First-principles data

| crystal | symmetry | system | method | remark | minimum Xe ion energy to give the threshold recoil (for any lasting damage) [eV] | minimum electron energy to give the threshold recoil (for any lasting damage) [keV] |
|---|---|---|---|---|---|---|
| BN | F-43m | recoiling B atom, bonded to 4 N, 184-atom cell at 0 K, kicked along [0.27 -0.77 1], 48° from pointing at a bonded neighbour, on a line that passes 0.6 Å from the B atom 2.5 Å ahead | r2SCAN molecular dynamics | not checked against measurements; from the kinematics of one head-on collision with a free atom | 398 | 397 |
| AlAs | F-43m | recoiling As atom, bonded to 4 Al, 144-atom cell at 0 K, kicked along [-0.08 -1 -0.75], 33° from pointing at a bonded neighbour, on a line that passes 0.6 Å from the As atom 4.0 Å ahead | r2SCAN molecular dynamics | not checked against measurements; from the kinematics of one head-on collision with a free atom | 48.4 | 840 |